DFT results

TM predicts that RbYO₂ (P6₃/mmc) (at the lattice parameters of CsYO₂) has a calculated lowest direct band-gap energy E_dir of 3.242 eV.